First-principles data

an O vacancy near the interface of nitrided SiO2 on the polar faces of 4H-SiC, 2.0 Å into the amorphous SiO2 from interface 1, the Si face, (0001), of 4H-SiC against nitrided SiO2, at a site bonded to 2 Si by HISS (remark: one site in one model; the carrier is trapped on other atoms nearby; its rebonding leaves an atom further out short of a bond; the same calculation in HSE06 missed its lab check) -> defect effective U parameter centered on charge state +1 1.05 eV